[MS-B86bl] Al9Sc2Zr in #164 (remark: doubtful): energy of mixing from ScAl3 and ZrAl3 in the Pm-3m structure = -2.494 meV/atom